Calculated properties

According to PBEsol, P randomly substituted for Si in CoSi [P213] (concentration 24% on the silicon sublattice, 12.0 per 100 sites overall) has a root-mean-square displacement of atoms from their ideal lattice positions of 0.05 Å and a largest principal strain against the perfect crystal at equal volume (in any cell, uncertain by up to 2 points) of 0.2 %.
At the HSE06 ΔSCF on r2SCAN+rVV10 geometries level, a C atom (in C5O5W; bonded to O and W; one of 5 alike) of reacted W(CO)6 (split into C5O5W (on Si) and CO (on Si)) on bare Si(100), with buckled dimers (p(2×2)) (coverage 0.85 per nm²) (remark: its lab check passed, but had no case like this; other products may be lower; less sure, as electrons probably drifted into a level that the hole pulls down) shows a BE(C 1s) relative to E_vac of the surface prior to adsorption (single-line experimental calibration) of 292.16 eV.
At the rev-vdW-DF2 level, Te adatom on free-standing monolayer 2H-MoTe2 (remark: not checked against measurements) shows a neutral-state formation energy with the Te chemical potential set to elemental solid Te of 1.17 eV, a zero-charge formation energy in Mo-rich growth conditions of 1.43 eV and a zero-charge formation energy in Te-rich growth conditions of 1.17 eV.
At the HSE06 on r2SCAN geometries level, an O atom (bonded to 2 In and 2 Zn at 2.00 to 2.23 Å) in InGaZnO4 in a low-density amorphous state at 4.75 g/cm³ (defect-free quenched configuration #6) (remark: such values missed their lab check; a learned potential made the glass) shows a ¹⁷O QCC (C_Q) of -2.58 MHz.
According to harmonic transition-state theory on RPBE//rev-vdW-DF2, the reaction Ir(cod)(Cp)* → Ir(cod)* + (Cp)* on Ir(111) (cod: 1,5-cyclooctadiene) (remark: the saddle is mainly another motion than the bond's breaking) has a log10 of the backward rate constant in site⁻¹ s⁻¹ at 300 °C and unit coverages of -15.7 and a log10 of the reactive sticking coefficient at 300 °C of -19.4.
According to ωB97M(2)//PBE0-D3(BJ), the gas-phase reaction [Hf(NH2)4]2 → 2 Hf(NH2)4 (remark: not checked against measurements) has a dissociation enthalpy at 298 K of 176.0 kJ mol⁻¹.
According to B2GP-PLYP-D3(BJ)//ωB97X-D3(BJ), gaseous ZrEtCl⁻ (doublet, anion of: chloro(ethyl)zirconium) (remark: spin-contaminated) has a ΔEel(doublet → quartet) of 0.25 eV.
At the transition-state theory on r2SCAN+rVV10 with PBEsol's prefactor level, Pt_1 on Ti(0001) (remark: this method missed its lab check on barriers) shows a per-path rate constant for hopping in the lowest-barrier direction at 25 °C of 1.7e+09 s⁻¹, a per-path rate constant for hopping in the lowest-barrier direction at 100 °C of 7.1e+09 s⁻¹, a per-path rate constant for hopping in the lowest-barrier direction at 250 °C of 3.7e+10 s⁻¹ and a per-path rate constant for hopping in the lowest-barrier direction at 400 °C of 9.3e+10 s⁻¹.